{"formula": "clean Rh(111) surface", "case": "surface Rh atom (bonded to H and 9 Rh, and to C of the adsorbate; level with the adsorbate-free surface's top heavy atom) beside intact adsorbed MgCp2, coverage 1.01 per nm²", "xc": "r2SCAN ΔSCF on r2SCAN+rVV10 geometries", "remark": "its lab check passed, but had no case like this; partly dissociated, with a bond stretched by over 18%; at best metastable, as a reacted form is lower", "core-level Rh 3d5/2 binding energy (from the Fermi level, calibrated to one measured line) [eV]": 306.94, "core-level Rh 3d5/2 binding-energy shift (relative to the substrate's own line) [eV]": -0.28, "initial-state part of the Rh 3d5/2 shift (relative to the substrate's own line) [eV]": -0.37, "final-state (screening) part of the Rh 3d5/2 shift (relative to the substrate's own line) [eV]": 0.09}